Simulation summary

Task: estimate the r2SCAN+rVV10 result for the reaction AsH2C(CH3)3(g) → AsHC(CH3)3* + H* (dissociative adsorption; AsHC(CH3)3 goes to the In atom and H to the Sb atom) at two bonded surface atoms (bare In and bare Sb) on bare InSb(110) surface (periodic surface cell, 1.80 nm²) (remark: this method missed its lab check on barriers).
Answer: activation barrier (from the adsorbed state) 1.33 eV, transition-state energy (relative to the separated reactants) 0.43 eV and reverse barrier 0.98 eV

Q: What does RPBE//r2SCAN+rVV10 give for the reaction WF5* → WF4* + F* (further dissociation; following WF6 → WF5* + F*; the grafted W is bonded to one N of the surface) on adsorbate-free TiN(100) (periodic surface cell, 1.16 nm²) (remark: not checked against measurements; its electronic state is in doubt)?
A: The activation barrier is 1.29 eV and the reverse barrier is 0.88 eV.

Task: estimate the rev-vdW-DF2//r2SCAN+rVV10 result for the reaction SiHCl2* → SiHCl* + Cl* (decomposition of an adsorbed fragment; the group's Cl moves to a surface Si atom that is three or more bonds from its site, and its Si atom bonds to a surface Si atom that is two bonds from its site) at the two atoms of one dimer (Si-SiHCl2 and Si-H) on otherwise clean Si0.5Ge0.5(001)-2×1, strained to the lattice of Si (−2.0%) (2.36 nm² cell) (remark: r2SCAN+rVV10 missed its lab check on barriers; a state with two lone dangling bonds may have a lower, spin-polarized form; one random arrangement of the alloy).
Answer: activation barrier 0.59 eV and reverse barrier 0.88 eV

Task: estimate the HSE06-D3(BJ)//r2SCAN+rVV10 with a CCSD(T) cluster correction result for the etch step (*Si)GeBr3 + H(g) → *Si• + GeHBr3(g) (H• breaking the last Ge-Si back bond, from the Ge side) on Si(111) with one H on each top Si atom (1.15 nm^2 surface supercell) (remark: this method missed its lab check on barriers; semilocal DFT tends to lower or remove radicals' barriers).
Answer: activation barrier (from the adsorbed state) 0.45 eV and transition-state energy (relative to the separated reactants) 0.44 eV

Q: What does r2SCAN+rVV10 give for the reaction Si-O + NH3 → Si-NH2 + H-O of one molecule with one Si-O bond in glassy La₂Si₂O₇ (attack on the Si of one SiO4 unit, at a 1.64 Å bond selected for a low-lying product, leaving O shared by 1 Si and 2 La at 86° and 165° to that bond) (remark: barely checked against measurements; a learned potential made the glass; other bonds change too; probably about 0.2 eV too low, to judge by coupled cluster on molecules; the search is unsure in glasses with a metal; includes the molecule's move from another atom, where it may react more easily)?
A: The activation barrier (from the molecule's lowest state beside the bond) is 2.80 eV.

Task: estimate the r2SCAN+rVV10 result for the ligand transfer O* + GeF4 → O-GeF3* + F*, which hands F to a top Si atom (originally bonded to 4 O) on a-SiO₂ with 1.4 free OH/nm² (1.45 nm^2 surface supercell) (remark: not checked against measurements; a higher saddle may lie on the way; one patch of a glass that a learned potential made; the saddle covers only a later part of the step; the site is in a strained three-membered ring; the surface is metastable, as it has a lower form).
Answer: activation barrier (from the adsorbed state) 0.50 eV, transition-state energy (relative to the separated reactants) -0.18 eV and overall barrier (largest rise from any state to a later one) 0.50 eV

Task: estimate the RPBE//r2SCAN+rVV10 result for the reaction (O)2Al(OiPr)* + H2O → (O)2Al(OH)* + iPrOH (co-reactant's ligand exchange; following O-H* + AlMe2(OiPr) → O-AlMe(OiPr)* + CH4 and then O-H* + O-AlMe(OiPr)* → (O)2Al(OiPr)* + CH4; the grafted Al is bonded to two O and one OH of the surface) on OH-terminated α-Al₂O₃(0001) with a bridging-OH coverage of 15.3 per nm² (periodic surface cell, 1.37 nm²) (remark: r2SCAN+rVV10 missed its lab check on barriers).
Answer: activation barrier (from the adsorbed state) 0.82 eV, transition-state energy (relative to the separated reactants) 0.55 eV, reverse barrier (from the adsorbed products) 0.04 eV and overall barrier (largest rise from any state to a later one, desorption included) 0.82 eV

Q: What does ωB97M-V//r2SCAN+rVV10 with a CCSD(T) cluster correction give for the reaction N-H* + Sb(OEt)3 → N-Sb(OEt)2* + EtOH (first ligand exchange) on NH₂/NH-terminated β-Si₃N₄(0001) (6.0 NH₂ nm⁻², 6.0 NH nm⁻²) (periodic surface cell, 1.50 nm²) (remark: r2SCAN+rVV10 missed its lab check on barriers)?
A: The activation barrier (from the adsorbed state) is 0.96 eV, the transition-state energy (relative to the separated reactants) is -0.09 eV, the reverse barrier (from the adsorbed products) is 0.87 eV and the overall barrier (largest rise from any state to a later one, desorption included) is 0.96 eV.

Q: What does r2SCAN+rVV10 give for the reaction O-H* + Sn(OMe)4 → O-Sn(OMe)3* + MeOH (first ligand exchange) on hydroxylated rutile SnO₂ (110) surface with terminal and bridging OH densities of 4.7 and 4.7 nm⁻² respectively (periodic surface cell, 1.29 nm²) (remark: this method missed its lab check on barriers; a barrierless path may exist; a lower path may exist; other bonds change too; sensitive to the slab's thickness)?
A: The activation barrier (from the adsorbed state) is 0.49 eV, the transition-state energy (relative to the separated reactants) is -1.50 eV, the reverse barrier (from the adsorbed products) is 0.02 eV and the overall barrier (largest rise from any state to a later one, desorption included) is 1.20 eV.

Task: estimate the HSE06-D3(BJ)//r2SCAN+rVV10 result for the ligand transfer F* + HI → I* + HF, which hands I to a top Al atom (originally bonded to 6 F) on α-AlF₃(01-12) at the hexacoordinated surface site (1.92 nm^2 surface supercell) (remark: r2SCAN+rVV10 missed its lab check on barriers; a higher saddle may lie on the way; the barrier may be largely the molecule's release from another site).
Answer: activation barrier (from the adsorbed state) 1.15 eV, transition-state energy (relative to the separated reactants) 0.34 eV, reverse barrier (from the adsorbed products) 1.42 eV and overall barrier (largest rise from any state to a later one, desorption included) 1.39 eV

Task: estimate the rev-vdW-DF2//r2SCAN+rVV10 result for the reaction PH2* → PH* + H* (decomposition of an adsorbed fragment; the group's H moves to a surface Ge atom that is two bonds from its site, and its P atom bonds to a surface Ge atom that is two bonds from its site) at the two atoms of one dimer (Ge-PH2 and Ge-H) on otherwise clean Ge(001)-2×1 under −3.0% in-plane strain (periodic surface cell, 2.41 nm²) (remark: r2SCAN+rVV10 missed its lab check on barriers; may be too high, as neighbouring dimers tilt alike at a saddle).
Answer: activation barrier 1.16 eV and reverse barrier 0.71 eV

Task: estimate the r2SCAN+rVV10 result for the reaction B(C2H5)3(g) + H* → B(C2H5)2* + C2H6(g) (exchange with a surface group; the molecule's C atom bonds to the surface group's H atom, and the rest of the molecule stays on the surface) at a surface Al atom on H-covered AlN(0001) (H on three top atoms in four, 1.00 nm² cell) (remark: not checked against measurements).
Answer: activation barrier (from the adsorbed state) 1.33 eV, transition-state energy (relative to the separated reactants) 0.30 eV, reverse barrier (from the adsorbed products) 0.98 eV and overall barrier (largest rise from any state to a later one, desorption included) 1.33 eV

Task: estimate the HSE06-D3(BJ)//r2SCAN+rVV10 result for the etch step (*NH)2(*O)SiF + HF(g) → (*NH)2SiF2 + *OH (HF breaking the Si-O back bond) on amorphous Si₂N₂O surface with 1.7 NH₂/nm², 3.4 OH/nm² and 3.4 NH/nm² (Si site with initial bond lengths Si–F 1.59 Å, Si–O 1.64 Å, Si–N 1.69 and 1.71 Å, 1.64 Å bond cleaved, 1.18 nm² cell) (remark: r2SCAN+rVV10 missed its lab check on barriers; a higher saddle may lie on the way; its edge-sharing tetrahedra may be unusually reactive; one patch of a glass that a learned potential made; one site of one small amorphous model; the surface is metastable, as it has a lower form).
Answer: activation barrier (from the adsorbed state) 1.95 eV

Q: What does ωB97M-V//r2SCAN+rVV10 with a CCSD(T) cluster correction give for the reaction H(g) + F* → HF(g) (abstraction by a radical) at a surface C atom on otherwise H-covered diamond(110) (a neighbouring C bears H, 1.07 nm² cell) (remark: r2SCAN+rVV10 missed its lab check on barriers)?
A: The activation barrier (from the adsorbed state) is 1.07 eV, the transition-state energy (relative to the separated reactants) is 1.08 eV, the reverse barrier (from the adsorbed products) is 2.24 eV and the overall barrier (largest rise from any state to a later one, desorption included) is 1.08 eV.

Q: What does rev-vdW-DF2//r2SCAN+rVV10 give for the etch step Cl2(g) → Cl (on 1 As) + Cl (on 1 Ga) (Cl2 breaking its Cl-Cl bond) on bare In0.5Ga0.5As(110) (1.46 nm² cell) (remark: not checked against measurements; the alloy is an ordered stand-in)?
A: The activation barrier (from the start of the path) is 0.01 eV, the transition-state energy (relative to the separated reactants) is -0.76 eV and the reverse barrier is 1.92 eV.

Q: What does ωB97M-V//r2SCAN+rVV10 give for the reaction N2H4 → NHNH2* + H* (dissociative adsorption) on adsorbate-free InP(110) (periodic surface cell, 1.47 nm²) (remark: r2SCAN+rVV10 missed its lab check on barriers)?
A: The activation barrier (from the adsorbed state) is 1.77 eV, the transition-state energy (relative to the separated reactants) is 0.44 eV and the reverse barrier is 1.09 eV.

Q: What does HSE06-D3(BJ)//r2SCAN+rVV10 give for the reaction C3H8(g) → CH(CH3)2* + H* (dissociative adsorption; CH(CH3)2 goes to the In atom and H to the N atom) at two bonded surface atoms (bare In and bare N) on bare InN(11-20) surface (periodic surface cell, 1.40 nm²) (remark: r2SCAN+rVV10 missed its lab check on barriers; the saddle covers only part of the step)?
A: The activation barrier (from the adsorbed state) is 1.34 eV and the transition-state energy (relative to the separated reactants) is 0.78 eV.

Task: estimate the ωB97M-V//r2SCAN+rVV10 result for the reaction N2H4 → NHNH2* + H* (dissociative adsorption) on adsorbate-free GaN(10-10) (periodic surface cell, 0.99 nm²) (remark: r2SCAN+rVV10 missed its lab check on barriers).
Answer: activation barrier (from the adsorbed state) 0.22 eV, transition-state energy (relative to the separated reactants) -1.84 eV and reverse barrier 0.79 eV

Task: estimate the rev-vdW-DF2//r2SCAN+rVV10 result for the reaction AsH3(g) + CH3* → AsH2* + CH4(g) (exchange with a surface group; the molecule's H atom bonds to the surface group's C atom, and the rest of the molecule stays on the surface) at a surface Ga atom on otherwise adsorbate-free GaSb(110) surface (with an H-terminated Sb neighbour, 1.58 nm² supercell) (remark: not checked against measurements).
Answer: activation barrier (from the adsorbed state) 1.05 eV, transition-state energy (relative to the separated reactants) 0.54 eV and reverse barrier (from the adsorbed products) 1.64 eV

Task: estimate the r2SCAN+rVV10 result for the etch step *Zr + *OH + HCl(g) → *Zr-Cl + H2O(g) (HCl turning OH into H2O; once the site has reacted with 1 HCl) on bare monoclinic ZrO2(001) (1.07 nm² cell) (remark: not checked against measurements; a lower path may exist; the reference surface relaxed to a lower form; the surface is metastable, as it has a lower form).
Answer: activation barrier (from the adsorbed state) 0.39 eV, transition-state energy (relative to the separated reactants) -0.24 eV and reverse barrier (from an intermediate) 0.41 eV